DFT results

[PBEsol] tantalum diarsenide (110) surface [#139], 9.6-Å-thick slab: surface formation energy = 0.8 J/m²
[PET-OMat-S (machine-learned potential)] Pt3Ni4 (11-20) surface [#160], 4.0-Å-thick slab: surface formation energy = 2.1 J/m²
[r2SCAN] ZrRh5In4 (110) surface [#123], 4.6-Å-thick slab: surface formation energy = 1.3 J/m²
[r2SCAN+SOC] MgSc6Ir5 (001) surface [#71], 20.6-Å-thick slab (remark: doubtful: it includes the strain energy of another functional's geometry): surface formation energy = 1.9 J/m²
[PET-OMat-S (machine-learned potential)] TiAu9 (010) surface [#12], 4.0-Å-thick slab: surface formation energy = 0.9 J/m²
[r2SCAN+rVV10] FeSeS (001) surface [#198], 11.0-Å-thick slab: surface formation energy = 1.3 J/m²
[HSE06] RhSbS (001) surface [#198], 9.0-Å-thick slab: surface formation energy = 1.1 J/m²
[HSE06] Mg2Ga (10-11) surface [#194], 10.6-Å-thick slab (remark: doubtful: it includes the strain energy of another functional's geometry): surface formation energy = 0.6 J/m²